Computed values

| formula | system | functional | remark | etch product desorption energy [eV] |
|---|---|---|---|---|
| α-AlF3(11-20) | reaction Al(py)2* + 3 F* → Al vacancy + AlF3(py)2(g) (py = pyridine) at a top Al atom (originally bonded to 5 F), 1.39 nm² cell | r2SCAN+rVV10 | not checked against measurements; a state may be metastable | 5.07 |
| fluorinated m-HfO$_2$($\bar{1}$11) with 18.3 F/nm² | reaction Hf(dmae)3* + F* → Hf vacancy + HfF(dmae)3(g) (dmae = 2-dimethylaminoethoxide) at a top Hf atom (originally bonded to 6 F; already out on the surface, 6.3 Å from its lattice site), 1.31 nm² cell of a rebuilt version of the surface | HSE06-D3(BJ)//r2SCAN+rVV10 | not checked against measurements; crowded by its periodic images; the surface has many rebuilt forms, and lower ones may exist; the surface is metastable, as it has a lower form | 3.98 |